Mn₃RuIn₄Sn₄ (space group P4) was studied in DFT-PBEsol, where its heat of formation equals -0.03 eV per atom.